DFT results

crystal & case & functional & remark & result \\
\hline
the aqueous cleavage of the Si-O bond of Si(OH)3-OGa(OH)2(H2O) (a cluster model of a silicate of Ga) by water (helped by H3PO4) & 3 further explicit waters, etchant at 1 mol/L, an alternative to the lowest path found, associative path & LC-ωPBE-D3(BJ)/SMD//B3LYP-D4 & this method missed its lab check; the metal has fewer neighbors than in many solids, so may react far more easily than its film; the metal may hold too few waters; forms with a further bridge, which can be much lower, were left out & maximum Gibbs energy rise from the reactants or any minimum to a later transition state at 25 °C 77.6 kJ/mol \\
substrate-free ZrO₂ film 6 cation layers thick, cut parallel to the (010) plane of the monoclinic P21/c crystal & 1 O adsorbed as peroxide per 27 Å² cell on each surface & r2SCAN+rVV10 & not checked against measurements & ECoN in cation layer 1 from the surface (mean of both sides) 6.6; ECoN in cation layer 2 from the surface (mean of both sides) 6.6; ECoN in cation layer 3 from the surface (mean of both sides) 6.6 \\